Simulation summary

HSE gives perovskite manganese titanate(100) surface (10.6 Å slab) (remark: not the ground state) a largest local magnetic moment (spin contribution) of 4.561 μ_B.

EV93 predicts that Cs₁₂Pt₆CP₁₁ (space group P1, triclinic) has a largest local magnetic moment (spin contribution) of 0.151 μ_B.